Pa2ZnAl3 (space group P63/mmc) by r2SCAN -> optical dielectric constant (real part, 633 nm) -8.6, imaginary part of the dielectric function at 633 nm 21
Rb2TaCl4F2 (space group #12) by r2SCAN+rVV10 -> density of states effective mass for electrons 8.9 mₑ, effective density of states in the conduction band at 300 K 6.6e+20 per cm³, energy offset of the next same-spin conduction band 0.00 eV, effective hole mass for density of states calculations 17 mₑ, effective density of states in the valence band at 300 K 1.8e+21 per cm³, separation of the two highest valence bands in the VBM spin channel 2.99 eV
Sc2MgNb (space group Cmmm) by r2SCAN -> plasma frequency 3.80 eV, rms electron group velocity at E_F 3.55 ×10⁵ m/s, resistivity–mean free path product (ρλ) 13.1 ×10⁻¹⁶ Ω m², lowest plasma frequency ω_p 3.24 eV, largest principal value of ω_p 4.08 eV, ρλ along the most favorable axis 11.5 ×10⁻¹⁶ Ω m²
Zr8C4ON3 (space group #166) by r2SCAN -> L* 69, a* coordinate in CIELAB color space 21, b* 31, CIE 1976 a,b chroma 38
Ba2Ni(OH)6 (space group #14) by r2SCAN+U -> separation of the two highest valence bands in the VBM spin channel 0.36 eV
Ca2CrSbO6 (space group P21/m) by r2SCAN+U shifted to the HSE06 gap -> photon energy at which the direct absorption coefficient reaches 1 μm⁻¹ 3.96 eV, calculated absorption onset relative to the band gap 0.54 eV, photon energy at which the direct absorption coefficient reaches 10 μm⁻¹ 5.08 eV, optical absorption coefficient for vertical transitions at a wavelength of 589 nm 0.00 per μm, theoretical maximum power conversion efficiency of a 0.5 μm thick solar cell from direct absorption 0.3 %
K2TlLaF8 (space group P2/m) by r2SCAN shifted to the HSE06 gap -> index of refraction at 589 nm for light polarized 15° from the c-axis 1.54, b-axis refractive index at 589 nm 1.57, index of refraction at 16° to the a-axis for a wavelength of 589 nm 1.57
La4As3O4 (space group #38) by r2SCAN -> minimum lanthanum–oxygen bond distance d_min 2.36 Å, nearest-neighbour As–As distance 2.39 Å
CuScW2O8 (space group #2) by r2SCAN -> elastic stiffness C45 -5.2 GPa, elastic stiffness C46 -14.8 GPa, elastic stiffness C56 -0.7 GPa
ThMgIr2H6 (space group R-3m) by HSE06 -> calculated band gap 1.01 eV
ZnCoGe2O6 (space group #14) by HSE06 -> largest unsigned sphere-projected magnetic moment among cobalt sites 2.64 Bohr magnetons
Eu2MgIrO6 (space group P21/c) by r2SCAN -> average Eu Bader charge 1.95 e, average Mg Bader charge 1.76 e, average Ir Bader charge 1.88 e, average O Bader charge -1.26 e
Mg5FeCl12 (space group C2/m) by r2SCAN+U+rVV10 shifted to the HSE06 gap -> refractive index n (λ → ∞) 1.74, optical permittivity ε_opt 3.02, real refractive index (589 nm) 1.76, birefringence in the long-wavelength limit 0.034, birefringence at 589 nm 0.036, Abbe no. 48
ZrTi2Ni3PdAs4 (space group Pm) by r2SCAN -> Zr 4d projected DOS at the Fermi level (states/eV per Zr atom) 0.20, Ti 3d projected DOS at the Fermi level (states/eV per Ti atom) 0.37, Ni 3d projected DOS at the Fermi level (states/eV per Ni atom) 0.16, Pd 4d projected DOS at the Fermi level (states/eV per Pd atom) 0.064, As 4s projected DOS at the Fermi level (states/eV per As atom) 0.005, As 4p projected DOS at the Fermi level (states/eV per As atom) 0.061
Ba2MoN3 (space group #64) by r2SCAN -> plasma frequency 2.11 eV, rms electron group velocity at E_F 2.96 ×10⁵ m/s, resistivity–mean free path product (ρλ) 35.5 ×10⁻¹⁶ Ω m², lowest plasma frequency ω_p 1.09 eV, largest principal value of ω_p 3.29 eV, ρλ along the most favorable axis 15.5 ×10⁻¹⁶ Ω m²
MnNi14Ge (space group P4/mmm) by r2SCAN -> Mn-site V_zz -0.86 ×10²¹ V/m², EFG asymmetry (Mn) 0.00, magnitude of C_Q(Mn) 6.89 MHz, highest zero-field quadrupole resonance frequency of the Mn nuclei 2.07 MHz